First-principles data

| crystal | symmetry | case | method | result |
|---|---|---|---|---|
| hafnium titanium carbide Hf$_{2}$TiC$_{3}$ | P2/m | point defect $\mathrm{Mo_{Ti}}$, 1/4 substitution | DFT (PBEsol) | lattice parameter along the a axis 4.517 Å; lattice parameter b 4.511 Å; length of lattice vector c 7.134 Å; ⟨d⟩ from the doped site to its 6 NNs 2.237 Å; change in average atomic volume -0.266 % |
| Cu-Al compound CuAl$_{7}$ | C2/m | - | DFT (PBEsol) | lattice parameter along the a axis 12.08 Å; lattice parameter b 2.826 Å; length of lattice vector c 9.249 Å |
| ordered MoS$_{1.25}$Se$_{0.75}$ | P3m1 | - | rev-vdW-DF2 | lattice parameter along the a axis 3.217 Å; length of lattice vector c 25.17 Å |
| Ni | Fm-3m | In substituting for Ni, 12.5% In | DFT (LDA) | lattice parameter along the a axis 3.534 Å; ⟨d⟩ from the doped site to its 12 NNs 2.499 Å; change in average atomic volume 9.999 % |
| TiNbCN | R3m | - | DFT (PBE) | lattice parameter along the a axis 3.087 Å; length of lattice vector c 15.26 Å; ρ$_{calc}$ 6.598 g/cc; mean NN distance 2.165 Å; minimum atomic pair distance r$_{min}$ 2.134 Å |
| SnSi$_{2}$Ge$_{3}$ | P3m1 | - | DFT (PBEsol) | lattice parameter along the a axis 4.049 Å; length of lattice vector c 9.956 Å |
| In2PSb | R3m | Sn substituting for In (next to 1 P and 3 Sb), 7.14% Sn | DFT (PBEsol) | lattice parameter along the a axis 4.407 Å; length of lattice vector c 21.50 Å; ⟨d⟩ from the doped site to its 4 NNs 2.726 Å; change in average atomic volume 0.906 % |
| TiMoSe$_{2}$Te$_{2}$ | P3m1 | point defect $\mathrm{Br_{Te}}$ (next to 3 Ti), 1/8 substitution | rev-vdW-DF2 | lattice parameter along the a axis 3.480 Å; length of lattice vector c 13.39 Å; ⟨d⟩ from the doped site to its 3 NNs 2.655 Å; change in average atomic volume -0.756 % |
| aluminum niobium oxide AlNbO$_{4}$ | Pnc2 | - | DFT (PBEsol) | lattice parameter along the a axis 4.822 Å; lattice parameter b 4.601 Å; length of lattice vector c 5.445 Å; ρ$_{calc}$ 5.056 g/cc; mean NN distance 1.885 Å; minimum atomic pair distance r$_{min}$ 1.844 Å |
| ordered Sn$_{0.25}$Si$_{0.75}$O$_{2}$ | C2 | point defect $\mathrm{Ge_{Si}}$ (site 2 of 2), 1/6 substitution | DFT (PBEsol) | lattice parameter along the a axis 7.173 Å; lattice parameter b 7.136 Å; length of lattice vector c 7.229 Å; ⟨d⟩ from the doped site to its 4 NNs 1.737 Å; change in average atomic volume -1.300 % |
| RhCuAl4 | I422 | - | DFT (PBE) | lattice parameter along the a axis 6.030 Å; length of lattice vector c 5.053 Å |
| Ag-Cu-Sn compound AgCu$_{2}$Sn | P$\bar{6}$m2 | - | DFT (r2SCAN) | lattice parameter along the a axis 4.100 Å; length of lattice vector c 4.878 Å |